[r2SCAN] InAlTe3 [Cc], carriers: electrons, per-atom: 0.02: Tc at 0.02 e/atom electron doping (r2SCAN) = 0.1 K, superconducting critical temperature Tc at an electron doping of 0.02 per atom (anisotropic theory, r2SCAN) = 0.2 K, EPC constant λ at an n-type doping level of 0.02 electrons/atom (r2SCAN) = 0.35, Allen-Dynes logarithmic average frequency ωln for n-type doping of 0.02 carriers per atom, calculated with r2SCAN = 8.5 meV
[r2SCAN] orthorhombic InSeCl [Pmmn], carriers: electrons, per-atom: 0.02: Tc at 0.02 e/atom electron doping (r2SCAN) = 0.9 K, superconducting critical temperature Tc at an electron doping of 0.02 per atom (anisotropic theory, r2SCAN) = 0.9 K, EPC constant λ at an n-type doping level of 0.02 electrons/atom (r2SCAN) = 0.47, Allen-Dynes logarithmic average frequency ωln for n-type doping of 0.02 carriers per atom, calculated with r2SCAN = 10.7 meV